Calculated properties

* SrNi2(AsO4)2 (space group R-3): r²SCAN+U+rVV10 shear modulus μ 50 GPa, Young modulus 125 GPa
* Zn2GeTe4 (space group I-42m): HSE06 magnetic moment per atom 0.0 μ_B/atom
* Ca8Mo15O32Se (space group P1): r²SCAN+U E_form -2.3 eV atom⁻¹
* ScZrBi (space group I4/mmm), (001)-oriented surface: r²SCAN+rVV10 E_vac − E_F 3.0 eV
* YInSe3 (space group Cmc21): r²SCAN+rVV10 E_form -1.4 eV atom⁻¹
* Al2Ge2O7 (space group C2/c): r²SCAN (on a learned potential's structures, which DFT didn't relax again where its forces were small, with any size correction from that potential's own relaxations) interstitial Cu migration barrier along the lowest-energy path 0.34 eV
* TaNb6Sb (space group Pm-3): GGA-PBEsol magnetic moment per atom 0.0 μ_B/atom
* Ta3Si2N (space group P4132), (221)-oriented surface: r²SCAN ΔE_ads of undissociated H2O at the r²SCAN level -1.20 eV